DFT results

| Compound | Symmetry | Case | Method | Remark | Result |
|---|---|---|---|---|---|
| rhombohedral Ge2TeI2(0001) surface | R-3m | - | r2SCAN | - | surface energy 0.0 J m-2 |
| orthorhombic CoFeP2 | Pmn2_1 | - | r2SCAN | - | elastic shear modulus 145 GPa; Young's modulus of elasticity 356 GPa |
| cubic NiMg3O4 | Pm-3m | temperature: 300, grain: 20 | Boltzmann equation in the hybrid HSE06 | - | mean frequency-normalised phonon linewidth at 300 K from HSE06 Boltzmann transport 0.92 %; proportion of lattice thermal conductivity due to interband phonon tunnelling at 300 K (Boltzmann transport, HSE06) 1.66 % |
| Cd2GaAsS2 | P3m1 | - | HSE06 | - | calculated electronic band gap 1.5 eV |
| Y2AlTeSeBr3Cl2 | C2/c | - | r2SCAN | - | bulk modulus 10 GPa |
| rhombohedral MnMgO3 | R-3 | - | r2SCAN+U | without scattering by spins | r2SCAN+U phonon thermal conductivity in the a direction at 300 K from Boltzmann transport theory 24.46 W/m·K; κ_lat,b (300 K, BTE, r²SCAN+U) 24.46 W/m·K; r²SCAN+U Boltzmann transport lattice thermal conductivity κ_lat along [001] at 300 K 18.34 W/m·K; phonon thermal conductivity κ_ph in the direction where it is highest, from the Boltzmann equation with r2SCAN+U at 300 K 24.46 W/m·K; average κ_L at 300 K without isotope scattering (r2SCAN+U, phonon BTE) 22.73 W/m·K |
| NiSc4N3 | P4/nmm | - | r2SCAN | - | formation energy -1.7 eV atom⁻¹ |
| cubic PdMgLiSi | F-43m | - | r2SCAN | - | cell volume per atom 14 Å3/atom |
| half-Heusler TaCoSn | F-43m | temperature: 300, bands: hse06, carriers: holes, doping: 19 | AMSET without the carriers' screening of phonons (r2SCAN's bands fitted to HSE06's, with spin-orbit coupling) | - | p-type carrier mobility at 300 K computed with AMSET 65 cm²/(V s); AMSET-calculated p-type mobility at 300 K along the axis with the second-highest mobility 65 cm²/(V s); fraction of hole scattering due to polar phonons in the pure crystal at 300 K 78 %; hole POP scattering rate at 300 K (undoped crystal) 18.1 per ps; AMSET-calculated mobility at 300 K for a hole concentration of 10¹⁹ cm⁻³ 47 cm²/(V s); σ (p = 10¹⁹ cm⁻³, 300 K, AMSET) 75 S/cm |
| monoclinic antimony(III) oxyfluoride (SbOF) | P2_1/c | (1 1 0) face | r2SCAN+rVV10 | - | surface energy 0.3 J m-2 |
| triclinic V2AlFeO8 | P-1 | - | r2SCAN+U, with HSE06's ε∞ | - | static ε_r 38 |
| tetragonal Pb2TeF2 | I4/mmm | - | r2SCANh | - | formation energy -1.7 eV atom⁻¹ |